{"compound": "WO3", "space_group": "Pm-3m", "method": "PET-OMAD-S (machine-learned potential)", "energy relative to the P21/c structure [meV/atom]": 21.04}